Calculated properties

- Y₂Si₂O₇ glass, one N2 molecule, min.-energy site, 1 cell, d(center–nearest atom) = 2.34 Å in pristine glass, min. contact d(N···O) = 2.45 Å: r²SCAN on r²SCAN+rVV10 geometries (remark: not checked against measurements; a learned potential made the glass) solution energy (from the free gas, negative if bound) 0.82 eV
- hexagonal HfB₂ (hafnium diboride) (space group P6/mmm), Co(B) defect: RPBE on r²SCAN geometries (remark: not checked against measurements; may not be converged with the cell's size) solution energy (against bulk Co and bulk B) 2.62 eV
- hexagonal WC (tungsten carbide) (space group P6̄m2), Brᵢ defect, ground-state site, Br source: HBr, by-product: H₂: PBEsol on rescaled r²SCAN geometries (remark: not checked against measurements; the small cell strains the interstitial, raising its energy) solution energy (without zero-point energy) 10.83 eV, solution energy (with zero-point energy from r2SCAN) 10.86 eV
- Ti2N (space group P42/mnm), Rh on Ti's site, rich limits set by the pure elements or spontaneous vacancies, ignoring other compounds: RPBE on r²SCAN geometries (remark: not checked against measurements) solution energy (Ti-rich, Rh from bulk Rh) 1.95 eV, solution energy (N-rich, Rh from bulk Rh) 0.17 eV